Compound & Symmetry & System & Functional & Remark & Result \\
\hline
MoWS$_{4}$ & - & atomically thin sheet & RPBE & doubtful & hole mass (harmonic mean over directions) 2.600 m_e \\
Sc$_{2}$BGe$_{2}$ & I4/mmm & - & SevenNet-0 (machine-learned potential) & doubtful: it relaxed to a cell whose proportions differ from the given one's by over 8% & formation energy -0.1 eV/atom \\
Mo$_{2}$CSi & R$\bar{3}$m & - & PBEsol & - & formation energy -0.2 eV/atom \\
Nb$_{2}$S$_{3}$Te & Imm2 & - & LDA & - & density of states within about 0.4 eV of the Fermi level 0.691 states/eV per atom \\
NbWS$_{2}$Se$_{2}$ & P$\bar{6}$m2 & - & LDA (VWN) & - & density of states within about 0.2 eV of the Fermi level 0.491 states/eV per atom \\
Ag$_{2}$GaAlO$_{4}$ & C2/m & - & rSCAN & - & lowest optical phonon at the zone centre (negative if imaginary) -40.46 cm⁻¹ \\
RbCoW$_{2}$O$_{8}$ & C2/m & - & PBE+U & - & volume 19 Å³/atom \\
CsLuC$_{2}$O$_{6}$ & C2/c & at 20 GPa & PBEsol & - & volume 11 Å³/atom \\